- K3La4InSe8 (R-3m): r²SCAN+rVV10 crystal density 4.65 g cm⁻³, signed distance to the hull of all other phases (positive above) 29 meV per atom, cohesive energy 4.70 eV/atom
- MnSn2 (I4/mcm): r²SCAN+rVV10 crystal density 7.84 g cm⁻³, cohesive energy 3.50 eV/atom, D(E_F) 0.357 per eV per atom
- Ba4Au2Sc2HfO8 (I4/mmm): DFT-r2SCAN crystal density 7.46 g cm⁻³, cohesive energy 6.09 eV/atom
- LiInSiO4 olivine: DFT-r2SCAN crystal density 4.60 g cm⁻³, signed distance to the hull of all other phases (positive above) -10 meV per atom, cohesive energy 5.36 eV/atom